## HfNbCu$_{2}$Si$_{4}$ in P4mm
HSE06 hybrid DFT results
density of states within about 0.2 eV of the Fermi level: 0.139 states/eV per atom

## SrPtBi$_{2}$ in Cmmm
HSE06 hybrid DFT results
density of states within about 0.2 eV of the Fermi level: 0.159 states/eV per atom
shear modulus (Hill average): 18.15 GPa
Young's modulus (Hill average): 48.71 GPa
Poisson's ratio (Hill average): 0.342
longitudinal speed of sound in a polycrystal: 2.774 km/s
transverse speed of sound in a polycrystal: 1.359 km/s

## LaHgSi in P6$_{3}$/mmc
r2SCAN meta-GGA results
density of states within about 0.2 eV of the Fermi level: 0.555 states/eV per atom
shear modulus (Hill average): 51.67 GPa
Young's modulus (Hill average): 127.5 GPa
elastic constant C11: 168.2 GPa
elastic constant C12: 59.30 GPa
elastic constant C13: 41.61 GPa

## SrMgIn$_{2}$Al in I-4m2
PBEsol+D3(BJ) results
density of states within about 0.2 eV of the Fermi level: 0.256 states/eV per atom

## Hf$_{2}$CSn MAX phase in P6$_{3}$/mmc, shear strain of +6.75% between the [1-100] and [0001] directions
DFT-LDA results
density of states within about 0.2 eV of the Fermi level: 0.389 states/eV per atom

## CaLa in P4/nmm
WC results
density of states within about 0.2 eV of the Fermi level: 1.257 states/eV per atom

## ScPd$_{2}$Ag in P4/mmm, at the lattice parameters of ScPd$_{2}$Cu
r2SCAN meta-GGA results
density of states within about 0.2 eV of the Fermi level: 0.248 states/eV per atom
mean Fermi velocity: 3.047 10⁵ m/s
Drude plasma energy (mean over directions): 2.685 eV
Drude plasma energy (in the basal plane): 2.794 eV
Drude plasma energy (along c): 2.454 eV
resistivity times mean free path, ρλ (mean over directions): 43.96 10⁻¹⁶ Ω m²

## CaPtAs in P-6m2, on the lattice of LaPtAs
r2SCAN meta-GGA results
density of states within about 0.2 eV of the Fermi level: 0.453 states/eV per atom
mean Fermi velocity: 6.237 10⁵ m/s
Drude plasma energy (mean over directions): 4.891 eV
Drude plasma energy (in the basal plane): 5.471 eV
Drude plasma energy (along c): 3.450 eV
resistivity times mean free path, ρλ (mean over directions): 14.65 10⁻¹⁶ Ω m²

## LaCuSi in P6$_{3}$/mmc, -4.5% [11-20] uniaxial strain
r²SCAN+SOC results
density of states within about 0.2 eV of the Fermi level: 0.620 states/eV per atom

## YPd$_{3}$Al$_{2}$ in P6/mmm
DFT (PBEsol) results
density of states within about 0.2 eV of the Fermi level: 0.465 states/eV per atom
shear modulus (Hill average): 70.13 GPa
Young's modulus (Hill average): 179.8 GPa
elastic constant C11: 228.9 GPa
elastic constant C12: 73.94 GPa
elastic constant C13: 94.00 GPa

## Zr$_{2}$Ti$_{3}$VO$_{2}$ in Imm2, -3.6% axial strain along [010] at fixed cross-section
PBEsol+U results
density of states within about 0.2 eV of the Fermi level: 0.594 states/eV per atom

## AgInGe$_{2}$O$_{6}$ in R3
r²SCAN+rVV10 results
density of states within about 0.2 eV of the Fermi level: 0.160 states/eV per atom

## Ti$_{2}$InB$_{6}$ in R-3m
HSE06 hybrid DFT results
density of states within about 0.2 eV of the Fermi level: 0.154 states/eV per atom
shear modulus (Hill average): 180.0 GPa
Young's modulus (Hill average): 427.6 GPa
elastic constant C11: 550.7 GPa
elastic constant C12: 116.8 GPa
elastic constant C13: 88.18 GPa

## TiGaB in P-6m2, +1% biaxial strain in the (0001) plane
optB88-vdW results
density of states within about 0.2 eV of the Fermi level: 0.182 states/eV per atom
mean Fermi velocity: 2.977 10⁵ m/s
energy relative to the unstrained cell: 3.132 meV/atom
mean in-plane stress, positive in tension: 4.026 GPa

## HfNbTi$_{2}$C$_{4}$ in P2/m
WC results
density of states within about 0.2 eV of the Fermi level: 0.252 states/eV per atom

## 1T-titanium disulfide, -2% [11-20] uniaxial strain
r²SCAN+rVV10 results
density of states within about 0.2 eV of the Fermi level: 0.081 states/eV per atom
energy relative to the unstrained cell: 3.877 meV/atom
uniaxial stress, positive in tension: -2.965 GPa

## La2PdCuZn4 in Amm2
HSE06 hybrid DFT results
density of states within about 0.2 eV of the Fermi level: 0.328 states/eV per atom

## WRu$_{3}$Si$_{4}$ in R3, shear strain of +1.5% between the [11-20] and [1-100] directions
r²SCAN+SOC results
density of states within about 0.2 eV of the Fermi level: 0.522 states/eV per atom
energy relative to the unstrained cell: 1.150 meV/atom
shear stress: 1.830 GPa

## Ti$_{2}$Te in P6$_{3}$/mmc
DFT-LDA results
density of states within about 0.2 eV of the Fermi level: 0.642 states/eV per atom

## Be4ZrTi in Immm, +0.5% biaxial strain in the (001) plane
HISS results
density of states within about 0.2 eV of the Fermi level: 0.363 states/eV per atom

## Zr$_{2}$TiZn in P4/mmm
r2SCAN meta-GGA results
remark: doubtful: it relaxed to a cell whose proportions differ from the given one's by over 8%
density of states within about 0.2 eV of the Fermi level: 1.114 states/eV per atom
mean Fermi velocity: 2.759 10⁵ m/s

## InGa2NAs2 in Imm2
AM05 results
density of states within about 0.2 eV of the Fermi level: 0.078 states/eV per atom

## In$_{4}$BSb$_{5}$ in Imm2, (001) biaxial strain, ε = -0.5%
DFT (PBEsol) results
density of states within about 0.2 eV of the Fermi level: 0.062 states/eV per atom
energy relative to the unstrained cell: 0.346 meV/atom
mean in-plane stress, positive in tension: -0.352 GPa

## HfZrSnTe6 in P3m1
HSE12s+SOC results
density of states within about 0.2 eV of the Fermi level: 0.151 states/eV per atom